First-principles data

(0001)-oriented α-Al2O3 with a hydroxylated surface containing 15.3 bridged OH groups/nm², etch step *Al + *OH + HCl(g) + H2O(g) → *Al-Cl + H2O(g) + H2O(g) (HCl turning OH into H2O, with H2O as the proton's relay), simulation cell with a 1.37 nm² cross-section parallel to the surface by r2SCAN+rVV10 (remark: the saddle covers only a later part of the step; the saddle may be that of another motion) -> O-Al distance at the transition state, a bond that the reaction breaks, longer of two 3.40 Å, ν_imag of the transition state (lower bound) 69 cm-1